DFT results

Formula & Symmetry & Case & Method & Remark & Ballistic conductance (Fermi level shifted by -0.2 eV) [G₀] & Ballistic conductance (Fermi level shifted by -0.1 eV) [G₀] & Ballistic conductance (Fermi level shifted by +0.1 eV) [G₀] & Ballistic conductance (Fermi level shifted by +0.2 eV) [G₀] \\
\hline
Pt2Si & I4/mmm & free-standing 0.92 nm diameter [110] nanowire, 24 atoms per repeat, as Pt16Si8, 300 K, current along the wire & r2SCAN meta-GGA & not checked against measurements & 3.83 & 2.31 & 3.31 & 4.04 \\
tetragonal Ru$_{2}$Al$_{3}$ & I4/mmm & suspended 0.63 nm diameter [100]-oriented nanowire, wire stoichiometry Al$_{4}$Ru$_{3}$, 7 atoms in the 1D unit cell, temperature 300 K, axial current flow & PBEsol + non-self-consistent spin-orbit coupling on rescaled r²SCAN geometries & not checked against measurements; its moments gain little, and may vanish with more k-points; run without spin, though it may be magnetic & 5.83 & 5.42 & 2.99 & 3.00 \\